Si3C [P-4m2, #115] by GFN1-xTB (tight binding) -> elastic constant C44 89.40 GPa, Poisson's ratio from the Hill-averaged bulk and shear moduli 0.277, Vickers hardness (empirical model) 10.19 GPa, polycrystalline longitudinal sound velocity 9.373 km s⁻¹, transverse elastic wave velocity in the polycrystal 5.203 km s⁻¹, elastic Debye temperature θ_D 684.2 K
KBa3Ru2O9 [P63/mmc, #194] by MACE-MPA-0 (machine-learned potential) -> elastic constant C44 26.49 GPa, Poisson's ratio from the Hill-averaged bulk and shear moduli 0.292, polycrystalline longitudinal sound velocity 4.507 km s⁻¹, transverse elastic wave velocity in the polycrystal 2.444 km s⁻¹, elastic Debye temperature θ_D 311.1 K
Ga3Te2S [P-3m1, #164] by SevenNet-l3i5 (machine-learned potential) -> elastic constant C44 19.87 GPa, Poisson's ratio from the Hill-averaged bulk and shear moduli 0.347, polycrystalline longitudinal sound velocity 3.380 km s⁻¹, transverse elastic wave velocity in the polycrystal 1.637 km s⁻¹, elastic Debye temperature θ_D 190.2 K
fcc Pt by LDA -> elastic constant C44 85.65 GPa; vs lab value: C44 = 76.5 GPa (fcc)
Ga2S3 [R-3c, #167] by PET-OMat-S (machine-learned potential) -> elastic constant C44 11.54 GPa
Cd2Zn2Se2TeS [P3m1, #156] by PET-MAD-S 1.6 (machine-learned potential) -> elastic constant C44 16.67 GPa, Poisson's ratio from the Hill-averaged bulk and shear moduli 0.329, polycrystalline longitudinal sound velocity 3.835 km s⁻¹, transverse elastic wave velocity in the polycrystal 1.935 km s⁻¹, elastic Debye temperature θ_D 217.5 K
wurtzite ZnTe [P63mc] by PET-OMAD-S (machine-learned potential) -> elastic constant C44 19.92 GPa, Poisson's ratio from the Hill-averaged bulk and shear moduli 0.293, polycrystalline longitudinal sound velocity 3.723 km s⁻¹, transverse elastic wave velocity in the polycrystal 2.016 km s⁻¹, elastic Debye temperature θ_D 220.6 K; vs lab value: ZnTe (F-43m): Poisson's ratio = 0.3, longitudinal speed of sound = 3.8 km/s (298 K); ZnTe (zincblende, F-43m): Debye temperature = 223 K (from elastic constants, low-temperature limit)
PdCdInZn [P4mm] by MACE-MPA-0 (machine-learned potential) -> elastic constant C44 32.75 GPa, Poisson's ratio from the Hill-averaged bulk and shear moduli 0.394